Computed values

[EAM (force field)] Heusler Zr₂TiAl: lowest Γ-point phonon frequency excluding acoustic modes (imaginary reported as negative) = 146.7 1/cm
[DFT-PBEsol] ScLiTe₂ (R3m): lowest Γ-point phonon frequency excluding acoustic modes (imaginary reported as negative) = 77.82 1/cm
[DFT-PBEsol] Ti₂AgAl₃ (Cmmm): lowest Γ-point phonon frequency excluding acoustic modes (imaginary reported as negative) = 119.7 1/cm, λep = 0.190, electron MFP at room temperature = 9.434 nm
[optPBE-vdW] β1-Cu₃Al: lowest Γ-point phonon frequency excluding acoustic modes (imaginary reported as negative) = 149.4 1/cm
[PET-MAD-S 1.6 (machine-learned potential)] BaInN (P4/nmm): lowest Γ-point phonon frequency excluding acoustic modes (imaginary reported as negative) = 56.08 1/cm
[DFT-PBEsol] Ca2SnSe3 (P-3m1): lowest Γ-point phonon frequency excluding acoustic modes (imaginary reported as negative) = 61.48 1/cm
[DFT (r2SCAN)] CoNi3Ag2 (P2/m), on the lattice of CoNi3Cu2: lowest Γ-point phonon frequency excluding acoustic modes (imaginary reported as negative) = 92.42 1/cm
[DFT (r2SCAN)] NaLiZnSnSe₄ (Pc): lowest Γ-point phonon frequency excluding acoustic modes (imaginary reported as negative) = 39.87 1/cm, average electronic part of the relative permittivity = 5.103, polarization-averaged long-wavelength refractive index = 2.259